Computed values

compound, space group, system, functional, remark, result
rock-salt scandium monosulphide, -, -, DFT (LDA), -, density of states within about 0.2 eV of the Fermi level 0.543 states/eV per atom; mean Fermi velocity 7.104 10⁵ m/s
TiS, P-6m2, -, DFT (PBEsol), doubtful, density of states within about 0.2 eV of the Fermi level 0.200 states/eV per atom
D022-Ga3Ti (100), -, 3.7 Å thick film, DFT (PBE), -, density of states within about 0.2 eV of the Fermi level 0.846 states/eV per atom
AgLi2Sn, Fm-3m, -, rSCAN, -, density of states within about 0.2 eV of the Fermi level 0.254 states/eV per atom; mean Fermi velocity 11.56 10⁵ m/s
Mo2ReS8W, Pm, "2D sheet, number of layers: 1", DFT (PBEsol), -, density of states within about 0.2 eV of the Fermi level 0.397 states/eV per atom
Ge4ScV (110), F222, 6.6 Å thick film, DFT (PBE), -, density of states within about 0.2 eV of the Fermi level 0.602 states/eV per atom
ruthenium monoaluminide (001), P213, 7.1 Å thick film, DFT (LDA), -, density of states within about 0.2 eV of the Fermi level 0.898 states/eV per atom
AsCr2P, Pmn21, -, PW91, -, density of states within about 0.2 eV of the Fermi level 0.922 states/eV per atom